* SiOCH, modeled as methylated amorphous SiO2 with 2.8 Si-CH3 and 1.4 OH per nm², reaction [C10H22Si]H* + RuO4 → [C10H22Si]ORuO2(OH)* at a full inhibitor layer of (dimethylamino)dimethyl(octyl)silane (bound by SiMe2(nOct)(NMe2) + H* → SiC10H23* + C2H7N; 0.7 per nm²), simulation cell cross-section 1.45 nm²: optB88-vdW//r²SCAN+rVV10 (remark: not checked against measurements; one patch of a glass that a learned potential made; the slab may have a lower form) energy of the transition state with respect to the separated reactants 0.43 eV, surface reaction barrier starting from the adsorbed state 0.94 eV, energy change of reaction from isolated reactants to adsorbed products -0.82 eV
* NH2/NH-terminated amorphous Si3N4 (4.3 NH2/nm², 4.3 NH/nm²), reaction [C6H4N3]* + MoCl5 → Cl* + [C6H4N3]MoCl4 at a full inhibitor layer of benzotriazole (bound by benzotriazole + NH2* → C6H4N3* + NH3; 3.4 per nm²), simulation cell cross-section 1.16 nm²: optB88-vdW//r²SCAN+rVV10 (remark: not checked against measurements; from a constrained structure, not a true saddle; its edge-sharing tetrahedra may be unusually reactive; one patch of a glass that a learned potential made; the slab has a lower form) energy of the transition state with respect to the separated reactants 0.30 eV, surface reaction barrier starting from the adsorbed state 1.23 eV